DFT results

formula  space group  case  method  remark  unpaired electron count at charge +4  unpaired electron count at charge +3  unpaired electron count at charge +2  unpaired electron count at charge +1  unpaired electron count at charge 0  unpaired electron count at charge -1
ZrO2  Pca21, #29  Ru_{Zr}  r²SCAN  the spin is unsure  0.0  1  2  3  2  1